| crystal | space group | case | method | longest distance from In to its first shell of neighbours [Å] | mean transverse strain [%] |
|---|---|---|---|---|---|
| orthorhombic Ag$_{13}$In$_{3}$ | Amm2 | +1% [100] uniaxial strain | DFT (r2SCAN) | 3.141 | -0.423 |